Within r2SCAN+rVV10, C13H8BrClFNO in #2 is found to have an electrons per atom (filled shells, F 2p) of 5.2 and a band centre from the valence band top (filled shells, F 2p) of -6.05 eV. SrPdIn2Ge in I4mm was studied in DFT (r2SCAN), where its permittivity at 633 nm (ε1) equals 8.4 and its permittivity at 633 nm (ε2) equals 27.